Calculated properties

[HSE06] CsRbAu2O4 [Amm2] (remark: doubtful: it includes the strain energy of another functional's geometry): ΔH_mix relative to RbAuO2 (Cmcm) and CsAuO2 (Cmcm) = 5.539 meV atom⁻¹